Crystal; Symmetry; Case; Functional; Remark; Result
BaAl2Si2; I4/mmm, No. 139; r2SCAN-relaxed structure; LAK + Boltzmann transport with a constant mean free path; the same calculation in r2SCAN missed its lab check; "apparent carrier density 1/(e·abs(⟨R_H⟩)) at 295 K 0.538 ×10²² cm⁻³; Hall mobility per nanometre of carrier mean free path (T = 295 K) 2.58 cm² V⁻¹ s⁻¹"
tungsten aluminum boride MAB phase; -; at the r2SCAN equilibrium geometry, lattice constants ordered c < a < b; r2SCAN + Boltzmann transport with a constant mean free path; "this method missed its lab check; so anisotropic that a polycrystal's value can lie far from the mean"; "apparent carrier density 1/(e·abs(⟨R_H⟩)) at 295 K 0.698 ×10²² cm⁻³; Hall mobility per nanometre of carrier mean free path (T = 295 K) 3.91 cm² V⁻¹ s⁻¹"
CuS2; Pa-3; r2SCAN structure; HSE06 + Boltzmann transport with a constant mean free path; the same calculation in r2SCAN missed its lab check; "apparent carrier density 1/(e·abs(⟨R_H⟩)) at 295 K 3.21 ×10²² cm⁻³; Hall mobility per nanometre of carrier mean free path (T = 295 K) 1.51 cm² V⁻¹ s⁻¹"
hafnium silicon selenide (HfSiSe); P4/nmm, No. 129; r2SCAN-relaxed structure; HSE06 + Boltzmann transport with a constant mean free path; "the same calculation in r2SCAN missed its lab check; so anisotropic that a polycrystal's value can lie far from the mean"; "apparent carrier density 1/(e·abs(⟨R_H⟩)) at 295 K 0.341 ×10²² cm⁻³; Hall mobility per nanometre of carrier mean free path (T = 295 K) 5.75 cm² V⁻¹ s⁻¹"
alpha-La3Al11; -; structure optimized with r2SCAN, axes chosen so that c > b > a; r2SCAN + SOC + Boltzmann transport with a constant mean free path; "the same calculation in r2SCAN missed its lab check; the mean Hall coefficient's sign depends on the scattering that is assumed"; "apparent carrier density 1/(e·abs(⟨R_H⟩)) at 295 K 7.85 ×10²² cm⁻³; Hall mobility per nanometre of carrier mean free path (T = 295 K) 0.306 cm² V⁻¹ s⁻¹"
ZrNiSb; Pnma, No. 62; r2SCAN-optimized geometry with lattice parameters b < a < c; r2SCAN + SOC + Boltzmann transport with a constant mean free path; the same calculation in r2SCAN missed its lab check; "apparent carrier density 1/(e·abs(⟨R_H⟩)) at 295 K 1.74 ×10²² cm⁻³; Hall mobility per nanometre of carrier mean free path (T = 295 K) 1.66 cm² V⁻¹ s⁻¹"
Ba3Cd2As4; C2/m, No. 12; structure optimized with r2SCAN, axes chosen so that a > c > b; r2SCAN + SOC + Boltzmann transport with a constant mean free path; "the same calculation in r2SCAN missed its lab check; without dispersion, so weakly bound layers or chains may lie too far apart; its Fermi surface is small, so slight doping could change this greatly; it has a gap, or nearly one, in some functional, so may be no metal; so anisotropic that a polycrystal's value can lie far from the mean"; "apparent carrier density 1/(e·abs(⟨R_H⟩)) at 295 K 0.0622 ×10²² cm⁻³; Hall mobility per nanometre of carrier mean free path (T = 295 K) 3.32 cm² V⁻¹ s⁻¹"
D022 TaPd3; -; r2SCAN-relaxed structure; LAK + Boltzmann transport with a constant mean free path; the same calculation in r2SCAN missed its lab check; "apparent carrier density 1/(e·abs(⟨R_H⟩)) at 295 K 2.94 ×10²² cm⁻³; Hall mobility per nanometre of carrier mean free path (T = 295 K) 1.43 cm² V⁻¹ s⁻¹"
half-Heusler MgPtSb; F-43m; r2SCAN structure; r2SCAN + Boltzmann transport with a constant mean free path; this method missed its lab check; "apparent carrier density 1/(e·abs(⟨R_H⟩)) at 295 K 2.56 ×10²² cm⁻³; Hall mobility per nanometre of carrier mean free path (T = 295 K) 2.12 cm² V⁻¹ s⁻¹"
HfIrSn; P-62m; r2SCAN structure; r2SCAN + SOC + Boltzmann transport with a constant mean free path; "the same calculation in r2SCAN missed its lab check; so anisotropic that a polycrystal's value can lie far from the mean; numerically unsure, as it hardly conducts in one direction"; apparent carrier density 1/(e·abs(⟨R_H⟩)) at 295 K 0.0942 ×10²² cm⁻³
LiHg3; P63/mmc, No. 194; r2SCAN-relaxed structure; r2SCAN + SOC + Boltzmann transport with a constant mean free path; the same calculation in r2SCAN missed its lab check; "apparent carrier density 1/(e·abs(⟨R_H⟩)) at 295 K 6.92 ×10²² cm⁻³; Hall mobility per nanometre of carrier mean free path (T = 295 K) 0.663 cm² V⁻¹ s⁻¹"
Y3Os8B6; Fmmm; r2SCAN structure, axes a < b < c; r2SCAN + Boltzmann transport with a constant mean free path; this method missed its lab check; "apparent carrier density 1/(e·abs(⟨R_H⟩)) at 295 K 2.61 ×10²² cm⁻³; Hall mobility per nanometre of carrier mean free path (T = 295 K) 1.52 cm² V⁻¹ s⁻¹"